Computed values

[ωB97M-V//ωB97X-D3(BJ)] gaseous Ge(OEt)4, name: tetraethoxygermane (remark: not checked against measurements): vertical ionization energy = 10.00 eV, adiabatic ionization energy = 9.12 eV
[CCSD(T)//ωB97X-D3(BJ)] gaseous SiCl3(NCO), name: trichloro(isocyanato)silane (remark: not checked against measurements): vertical ionization energy = 11.72 eV, adiabatic ionization energy = 11.26 eV, adiabatic electron affinity = 0.61 eV, anion vertical detachment energy = 2.87 eV
[B2GP-PLYP-D3(BJ)//ωB97X-D3(BJ)] gaseous c-C5F10, name: decafluorocyclopentane: vertical ionization energy = 12.75 eV, adiabatic ionization energy = 11.80 eV, adiabatic electron affinity = 0.71 eV
[PBE0-D3(BJ)//ωB97X-D3(BJ)] gaseous BH(OH), name: hydrido(hydroxo)boron (remark: not checked against measurements): vertical ionization energy = 8.54 eV, adiabatic ionization energy = 7.09 eV, adiabatic electron affinity = -0.06 eV, anion vertical detachment energy = 0.22 eV
[PBE0-D3(BJ)//ωB97X-D3(BJ)] gaseous SiCl2(NCMe), name: (acetonitrile)dichlorosilicon (remark: not checked against measurements): vertical ionization energy = 8.14 eV, adiabatic ionization energy = 7.23 eV, adiabatic electron affinity (the anion is in loosely held pieces) = 1.33 eV, anion vertical detachment energy (the anion is in loosely held pieces) = 2.05 eV
[PBE0-D3(BJ)//ωB97X-D3(BJ)] gaseous PH2I, name: iodophosphine: vertical ionization energy = 9.24 eV
[CCSD(T)//ωB97X-D3(BJ)] gaseous WF3Cl3, name: trichlorotrifluorotungsten (remark: not checked against measurements): vertical ionization energy = 11.74 eV, adiabatic ionization energy = 10.85 eV, vertical electron affinity = 3.72 eV, adiabatic electron affinity = 4.03 eV, anion vertical detachment energy = 4.24 eV
[ωB97M-V//ωB97X-D3(BJ)] gaseous SnCl2(NMe2)2, name: dichlorobis(dimethylamido)tin (remark: not checked against measurements): vertical ionization energy = 8.59 eV, adiabatic ionization energy = 7.82 eV, adiabatic electron affinity = 1.58 eV, anion vertical detachment energy = 2.91 eV
[PBE0-D3(BJ)//ωB97X-D3(BJ)] gaseous RhCl(PF3), name: chloro(trifluorophosphine)rhodium (remark: not checked against measurements; a ground state's spin is unsure): vertical ionization energy = 9.61 eV, adiabatic ionization energy = 8.70 eV, vertical electron affinity = 2.56 eV, adiabatic electron affinity = 2.92 eV
[r2SCAN-D4//ωB97X-D3(BJ)] gaseous SbH3, name: antimony trihydride (remark: not checked against measurements): vertical ionization energy = 9.83 eV, adiabatic ionization energy = 9.29 eV
[r2SCAN-D4//ωB97X-D3(BJ)] gaseous InFCl, name: chlorofluoroindium (remark: not checked against measurements): vertical ionization energy = 9.60 eV, adiabatic ionization energy = 8.62 eV, vertical electron affinity = 2.60 eV, adiabatic electron affinity = 3.13 eV, anion vertical detachment energy = 3.47 eV
[B2GP-PLYP-D3(BJ)//ωB97X-D3(BJ)] gaseous SiF2(NEt2), name: (diethylamido)difluorosilicon (remark: not checked against measurements): vertical ionization energy = 7.98 eV, adiabatic ionization energy = 6.87 eV, vertical electron affinity = 0.76 eV, adiabatic electron affinity = 1.69 eV, anion vertical detachment energy = 2.58 eV
[r2SCAN-D4//ωB97X-D3(BJ)] gaseous [Al(NMe2)3]2, name: tris(dimethylamido)aluminium dimer (remark: this method's mean absolute error is over its lab check's limit): vertical ionization energy = 6.39 eV
[B2GP-PLYP-D3(BJ)//ωB97X-D3(BJ)] gaseous AlH2(OH), name: dihydrido(hydroxo)aluminium (remark: not checked against measurements): vertical ionization energy = 11.10 eV, adiabatic ionization energy = 10.31 eV
[CCSD(T)//ωB97X-D3(BJ)] gaseous Al(PH3), name: (phosphine)aluminium (remark: not checked against measurements): vertical ionization energy = 5.58 eV, adiabatic ionization energy = 5.41 eV, vertical electron affinity = 0.32 eV, adiabatic electron affinity = 0.46 eV, anion vertical detachment energy = 0.57 eV
[B2GP-PLYP-D3(BJ)//ωB97X-D3(BJ)] gaseous Ti(OtBu), name: (tert-butoxo)titanium (remark: not checked against measurements; a ground state's spin is unsure; spin-contaminated): vertical ionization energy = 5.85 eV, adiabatic ionization energy (the cation is rearranged) = 6.00 eV, vertical electron affinity = 0.48 eV, adiabatic electron affinity = 0.73 eV
[PBE0-D3(BJ)//ωB97X-D3(BJ)] gaseous Ti(CF3)(OMe)3, name: trimethoxo(trifluoromethyl)titanium (remark: not checked against measurements): vertical ionization energy = 9.80 eV, adiabatic ionization energy = 8.64 eV, vertical electron affinity = -0.02 eV, adiabatic electron affinity = 1.00 eV, anion vertical detachment energy = 1.88 eV
[CCSD(T)//ωB97X-D3(BJ)] gaseous IrO2(OH)2, name: dihydroxodioxoiridium (remark: not checked against measurements; a large triples correction): vertical ionization energy = 9.21 eV
[PBE0-D3(BJ)//ωB97X-D3(BJ)] gaseous SnH2(OMe)2, name: dihydridodimethoxotin (remark: not checked against measurements): vertical ionization energy = 9.56 eV, adiabatic ionization energy = 8.99 eV, adiabatic electron affinity = 0.47 eV, anion vertical detachment energy = 2.11 eV
[r2SCAN-D4//ωB97X-D3(BJ)] gaseous Cu(PF3), name: (trifluorophosphine)copper (remark: not checked against measurements): vertical ionization energy = 6.92 eV, adiabatic ionization energy = 6.74 eV, vertical electron affinity = 0.53 eV, adiabatic electron affinity = 1.40 eV, anion vertical detachment energy = 1.84 eV
[ωB97M-V//ωB97X-D3(BJ)] gaseous ScCl3(SMe2), name: trichloro(dimethyl sulfide)scandium (remark: not checked against measurements): vertical ionization energy = 10.70 eV, adiabatic ionization energy = 9.55 eV, vertical electron affinity = 0.26 eV, adiabatic electron affinity = 0.91 eV, anion vertical detachment energy = 1.45 eV
[PBE0-D3(BJ)//ωB97X-D3(BJ)] gaseous BCl2(NMe2), name: dichloro(dimethylamino)borane: vertical ionization energy = 9.40 eV
[CCSD(T)//ωB97X-D3(BJ)] gaseous Mo(PF3), name: (trifluorophosphine)molybdenum (remark: not checked against measurements; a ground state's spin is unsure): vertical ionization energy = 6.83 eV, adiabatic ionization energy = 6.14 eV, vertical electron affinity = 1.05 eV, adiabatic electron affinity = 1.12 eV, anion vertical detachment energy = 1.22 eV
[ωB97M-V//ωB97X-D3(BJ)] gaseous Cu(OH)(dmap), name: (1-dimethylamino-2-propoxo)(hydroxo)copper (remark: not checked against measurements): vertical ionization energy = 8.53 eV